First-principles data

| crystal | space group | case | functional | remark | lowest optical phonon at the zone centre (negative if imaginary) [cm⁻¹] |
|---|---|---|---|---|---|
| tetragonal FeCoPd$_{6}$ | P4/mmm, #123 | - | PET-OMat-S (machine-learned potential) | - | 93.61 |
| TaCoIr | P63/mmc | - | PBEsol | - | 113.6 |
| Sn2P3O10 | Cm | - | MACE-MPA-0 (machine-learned potential) | doubtful: it relaxed to a cell whose proportions differ from the given one's by over 8% | 25.30 |
| monoclinic SrZn$_{2}$F$_{6}$ | C2/m, #12 | - | SevenNet-0 (machine-learned potential) | - | 73.51 |
| tetragonal CBrN | I4mm, #107 | under 4 GPa | rVV10 | - | 182.7 |
| tetragonal CaMgIn$_{2}$Al | I$\bar{4}$m2, #119 | - | MACE-MPA-0 (machine-learned potential) | - | 54.40 |
| hexagonal Y$_{3}$AuIn$_{5}$ | P$\bar{6}$2m, #189 | - | r2SCAN | - | 59.69 |
| cubic MnHg$_{3}$Se$_{4}$ | P$\bar{4}$3m, #215 | - | PBEsol | - | 18.62 |
| trigonal LaNiO$_{6}$I | P312, #149 | - | HISS | - | 127.5 |
| trigonal YHBrI | P$\bar{3}$m1, #164 | - | PET-MAD-S 1.6+D3(BJ) (machine-learned potential) | - | 18.41 |
| tetragonal WRhNi$_{2}$ | P4/mmm, #123 | - | PET-OMat-S (machine-learned potential) | - | 102.2 |
| MgSc2Te4 | Ama2 | - | PBEsol | - | 17.55 |
| trigonal CrSn$_{4}$C$_{5}$ | P3m1, #156 | - | PET-OMat-S (machine-learned potential) | - | 58.76 |
| rhombohedral Cd$_{3}$Hg$_{2}$SSe$_{4}$ | R3m, #160 | - | Stillinger-Weber (force field) | - | 33.77 |
| tetragonal BaSr$_{2}$ZnSb$_{2}$O | I4mm, #107 | - | MACE-MPA-0 (machine-learned potential) | - | -68.32 |
| monoclinic C$_{6}$Cl$_{2}$N$_{2}$S$_{4}$ | P2$_{1}$/c, #14 | - | r2SCAN+D3(BJ) | - | 27.24 |